Simulation summary

When rhombohedral TiVN<sub>2</sub> (R-3m, rhombohedral) (4/4 superlattice) is calculated with DFT (r2SCAN), the volume per atom is 9 Å^3/atom.

When Mg2RuAg (P4/mmm) is calculated with hybrid DFT (HSE06), the heat of formation is -0.1 eV/atom.

When ZrTiGe2O8 (P2/c) (2 + 2 superlattice) is calculated with DFT (PBEsol) (remark: doubtful), the electron effective mass m* is 3.77 mₑ.

When delafossite copper gallium oxide is calculated with AM05 (remark: doubtful), the hole conductivity effective mass (directional harmonic mean) is 1.704 mₑ.

When LiCaCl3 (R3c) is calculated with hybrid DFT (HSE06), the electron effective mass m* is 0.43 mₑ.

As measured, Ti (P63/mmc) has a = 2.95, c = 4.683 Å (α, hcp) and a density of 4.5 g/cm³ (wire). We ran DFT (r2SCAN) on hexagonal close-packed titanium and found that its unit-cell edge length a is 2.936 Å, its c is 4.635 Å, its density is 4.594 g/cm³, its avg. NN distance r<sub>NN</sub> is 2.871 Å and its mean bond length at the Ti site for 12-fold coordination is 2.904 Å.

We ran DFT (r2SCAN) on tetragonal Cs<sub>2</sub>CaMgSb<sub>2</sub> (P-4m2, tetragonal) and found that its hole conductivity effective mass (directional harmonic mean) is 0.881 mₑ, its G<sub>VRH</sub> is 10.35 GPa, its Young's modulus (Voigt–Reuss–Hill average) is 26.34 GPa, its elastic stiffness c11 is 40.87 GPa, its elastic stiffness c12 is 9.30 GPa and its elastic stiffness c13 is 11.95 GPa.

We ran PET-OMat-S (machine-learned potential) on Ir4CoPtNi2 (P-4m2) (2 + 2 superlattice) and found that its volume per atom is 13 Å^3/atom.